r²SCAN+rVV10 predicts that the reaction CH3(g) + H* → CH4(g) (abstraction by a radical) at a surface Si atom on Si(001)-2×1 with H termination (2.36 nm² cell) (remark: its k-points omit Γ, so the gap may be too wide) has a highest occupied level of the slab (before the step, relative to vacuum) of -5.38 eV, a lowest unoccupied level of the slab (before the step, relative to vacuum) of -3.40 eV and a highest occupied level of the slab (after the step, with any gaseous product gone, relative to vacuum) of -5.13 eV.
PBEsol predicts that randomly placed Sn atoms on Al sites in CuAl2 [I4/mcm] (24.8 per 100 lattice sites, or 37% of the Al sites) has a density of 6.22 g/cm³ and a volume change from the perfect crystal with as many sites (uncertain by 0.5 points or more) of 14.0 %.
HSE06 gives S on Si's site with added H near the interface of pseudomorphic Si0.75Ge0.25 on Si(001) (3.4 Å into the Si from interface 1) (remark: one site in one model; not checked against measurements) a binding energy (positive if bound) relative to a free H atom (charge +1 before and after) of 2.54 eV, a binding energy (positive if bound) relative to a free H atom (charge 0 before and after) of 2.43 eV, a binding energy (positive if bound) relative to a free H atom (Fermi level at the VBM of Si0.75Ge0.25) of 2.31 eV, a binding energy (positive if bound) relative to a free H atom (Fermi level at mid-gap of Si0.75Ge0.25) of 2.54 eV and a binding energy (positive if bound) relative to a free H atom (Fermi level at the CBM of Si0.75Ge0.25) of 2.43 eV.
r²SCAN+rVV10 gives Sc-doped monoclinic HfO2 (P21/c) with Sc on 6.25% of cation sites and charge-compensating vacancies on 1.56% of O sites (clamped to the polar phase's (111) plane at +2% biaxial strain, in its own lowest orientation, one quasi-random Hf30Sc2O63 cell) (remark: not checked against measurements) an energy relative to the polar Pca21 film of -12.1 meV per formula unit.
r²SCAN with HSE06 band edges gives a Pt dopant on a Hf site in hafnium zirconate (HfZrO4) [No. 65] (with the pure elements as reservoirs) (remark: not checked against measurements) a formation energy with Fermi level in mid gap of 9.89 eV and a most stable charge with Fermi level in mid gap of 0.00 e.
optB88-vdW//rev-vdW-DF2 predicts that Co(CO)3(NO) adsorbed on Co/Si-terminated CoSi(100) precovered with 4.3 I per nm² (1.17 nm² cell) (remark: the same calculation in rev-vdW-DF2 missed its lab check on clean surfaces; the surface itself rearranges; an adsorbed state may be short-lived) has an adsorption energy (negative if bound) of -1.83 eV.
r²SCAN+rVV10 gives the band of the Ga-O stretch of O bonded to Ga and W (one mode per cell) at the reacting site before the step O-WF5* + H2O → O-WF4(OH)* + HF (earlier: WF6 binds at O-H and loses F as HF) on amorphous InGaZnO4 with 6.9 OH per nm² (1.2 nm² cell) (remark: such values missed their lab check in r2SCAN+rVV10; one small patch, and a learned potential made the glass; less sure, as it couples to atoms that were held) a harmonic wavenumber of 460 cm-1 and a harmonic wavenumber with D in place of H of 460 cm-1.
r2SCAN gives monoclinic (P21/c) ZrO2 with Y on 6.25% of the cation sites and W on 3.12% of the cation sites (stress-free, one quasi-random Zr29Y2WO64 cell) (remark: not checked against measurements) an energy relative to the polar Pca21 phase of -42.2 meV per formula unit.
rev-vdW-DF2 gives the HCOOH* → HCO* + OH* step on acac-precovered Ir(111) (1.9 acac nm⁻²) (1.61 nm² cell, acac: acetylacetonate) (remark: not checked against measurements) a reaction energy (each species adsorbed separately) of -0.07 eV.
rev-vdW-DF2 gives N2H4 adsorbed on Mo(321) precovered with 10.8 F per nm² (1.11 nm² cell) (remark: this method missed its lab check on clean surfaces; the layer rearranges into a higher form than its reference, and a lower one may exist) an adsorption energy (negative if bound) of -1.39 eV and a change in adsorption energy from the clean surface (positive if weaker) of 0.49 eV.
harmonic transition-state theory on r²SCAN+rVV10//rev-vdW-DF2 predicts that the reaction IrCl* → Ir* + Cl* on Al/Ir-terminated IrAl(110) precovered with 6.8 Al(CH3) per nm² (1.02 nm² cell) (remark: the same calculation in rev-vdW-DF2 missed its lab check on clean surfaces' barriers; only an estimate, as no saddle converged) has a log10 of the forward rate constant in s⁻¹ (200 °C) of -10.9, a log10 of the forward rate constant in s⁻¹ (300 °C) of -6.7 and a log10 of the forward rate constant in s⁻¹ (400 °C) of -3.8.
HSE06 gives an N vacancy near the interface of SiO2 on Si3N4 (model 2) (6.3 Å into the amorphous Si3N4 from interface 2, at a site bonded to 3 Si) (remark: one site in one model; the defect moves or rebonds away from this site) a net spin moment (charge state -3) of 0.00 μB and a shortest distance across the vacancy, Si-Si (charge state -3) of 3.17 Å.